DFT results

| formula | symmetry | system | method | remark | N adsorption energy (RPBE) [eV] |
|---|---|---|---|---|---|
| Zr4PSe5 | C2/m | (100) surface | RPBE | - | 1.09 |
| HoNbB4 | Pbam | - | RPBE | - | -1.37 |
| Sc3Se | Pnma, no. 62 | (0 3 1) surface plane | RPBE | - | -3.23 |
| C15 CaPd2 | Fd-3m | (111) surface | RPBE | - | 0.79 |
| Ti6CN2 | P42/mnm, no. 136 | (1 1 0) surface plane | RPBE | - | -2.11 |
| KMg2Cd2As3 | R-3m, no. 166 | - | RPBE | +1.21 eV on another face | 2.49 |
| MgHf3N4 | R-3m, no. 166 | (01-18) surface plane | RPBE | - | 0.74 |
| Ca3GaO | Pm-3m, no. 221 | (1 0 0) surface plane | RPBE | - | -1.12 |